Simulation summary

phonons at Γ and the response to a field (r2SCAN+rVV10) run on Sc4C3 [I-43d], temperature: 300, bands: hse06, carriers: electrons, doping: 19 finished: static relative permittivity supplied to AMSET = 51.1, effective polar-mode energy Epo = 54 meV